DFT-r2SCAN predicts that tetragonal LaSeF (remark: without LO-TO splitting) has a highest phonon wavenumber at q = 0 (without LO–TO splitting) of 295 cm^-1. PBEsol+DMFT gives L12 Pt₃Fe (Pm3̄m, No. 221) (biaxially strained by +1.6% in the (001) plane, cell otherwise fixed) (remark: not the ground state) a max. long-lived d moment (PM state) of 2.958 μ_B and an instantaneous d-shell moment (maximum over sites) of 3.086 μ_B. DFT (LDA) predicts that ZnGeSe₂ (R3m, No. 160) has an E_form of -0.36 eV per atom. MS-PBEl predicts that InW₃ (Pm3̄n, No. 223) has an average DOS within approximately ±0.2 eV of the Fermi level of 0.428 states/eV per atom. DFT-r2SCAN gives ordered Rb₀.₅K₁.₅ZnAsH (Pm, No. 6) (-3.6% uniaxial deformation along [001]) a volume per atom of 25.8 Å³ per atom. DFT-r2SCAN predicts that CaAl4 (I4/mmm) has an average DOS within approximately ±0.2 eV of the Fermi level of 0.269 states/eV per atom, a direction-averaged Drude plasma frequency of 4.667 eV, a free-carrier plasma energy in the ab plane of 5.303 eV, a free-carrier plasma energy in the c direction of 3.014 eV, a direction-averaged ρλ of 19.25 10⁻¹⁶ Ω m² and an ab-plane ρ × λ of 15.47 10⁻¹⁶ Ω m². DFT-HSE06 predicts that La4Sc (R-3m) (at 2 GPa) has a volume per atom of 33.3 Å³ per atom. DFT (LDA) gives ordered Cd₀.₅Zn₀.₅SiSb₀.₅P₁.₅ (P1, No. 1) a volume per atom of 21.2 Å³ per atom. DFT-PBEsol predicts that Ba2GeSe4 (Ama2) (-2.4% biaxial strain in the (001) plane, other dimensions held) (remark: without LO-TO splitting) has a highest phonon wavenumber at q = 0 (without LO–TO splitting) of 275 cm^-1. DFT-r2SCAN predicts that AgSrSb (P6₃mc, No. 186) (at the lattice parameters of CaAgSb) has a computed smallest valence-to-conduction band gap at the same k-point of 0.732 eV. WC predicts that Nb₂TaMoC₂ (P3m1, No. 156) has an average DOS within approximately ±0.2 eV of the Fermi level of 0.372 states/eV per atom. DFT-PBEsol gives AuSrP (P6̄m2, No. 187) a Debye temperature from elastic constants of 263.8 K. DFT (LDA) gives SnPtLuLi (F4̄3m, No. 216) a bulk modulus of 120 GPa. DFT-HSE06 gives Al₂Ga₃Lu (P3̄m1, No. 164) a computed E_g of 0.00 eV. DFT-r2SCAN gives SnGe3 (R-3m) (+3% uniaxial strain along [11-20]) a lowest optical-branch frequency at the BZ center (negative for an imaginary mode) of 39.89 cm^-1. DFT-PBEsol gives wurtzite Si₀.₅Ge₀.₅ (P6₃mc, No. 186) (+1.2% shear deformation between [112̄0] and [0001]) a computed E_g of 0.34 eV. As measured, Si0.5Ge0.5 (alloy, amorphous) has an optical gap of 1.43 eV (film, hydrogenated a-Si,Ge:H, about 50 at.% Ge, magnetron sputtered, Tauc plot).